Simulation summary

formula & space group & method & ħω_p (intraband, unscreened) [eV] & lowest bare plasma energy over all polarisations [eV] & lowest volume plasmon energy E$_p$ [eV] & −Re(ε)/Im(ε) at a wavelength of 633 nm & opaque-surface solar absorptance α$_{sol}$ [%] & T$_{lum}$ (film thickness 10 nm) [%] \\
\hline
Y3Ag3Zn2 & P-62m & r2SCAN & 3.14 & 2.63 & 11.54 & 0.02 & 38 & 26 \\